Q: What does r2SCAN give for CmCoAl (Imma)?
A: The cell volume per atom is 17.8 Å3/atom.

Q: What does r2SCAN give for Mn₃PdP₄ (P2₁/m)?
A: The net magnetization is 0.00 μB per atom.